crystal  case  functional  remark  energy of mixing from InGaSeTe and InAlSeTe as such sheets [meV/atom]
GaAl₂In₃Se₃Te₃  2D sheet  HSE  doubtful: it includes the strain energy of another functional's geometry  -3.393
GaAlIn₂Se₂Te₂  2D sheet  PET-OMAD-S (machine-learned potential)  doubtful: the cell and its end members may not have kept one structure  -2.776